Q: What does DFT-r2SCAN give for tetragonal AgAs₈La₄Ni₆Pd (I4̄2m)?
A: The energy of mixing from La2PdNi3As4 and La2AgNi3As4 in the P-4m2 structure is 1.145 meV/atom.